Calculated properties

Compound; Symmetry; Functional; Remark; Result
Ca2 Pd1 Zn3; R-3m; DFT-LDA; -; D(E) averaged from about 0.2 eV below to about 0.2 eV above E_F 0.573 states/eV per atom
Co4 Nb1 V3; I4/mmm; optPBE-vdW; -; D(E) averaged from about 0.2 eV below to about 0.2 eV above E_F 1.193 states/eV per atom
Ta1 W3; Pmm2; r2SCAN+rVV10+SOC; doubtful; D(E) averaged from about 0.2 eV below to about 0.2 eV above E_F 0.676 states/eV per atom
Pt1 S1 Se3 V1; Pm; HSE06+D3(BJ); -; "D(E) averaged from about 0.2 eV below to about 0.2 eV above E_F 0.043 states/eV per atom; spin polarization near the Fermi level 22.28 %; largest atomic spin magnetic moment 1.197 μB"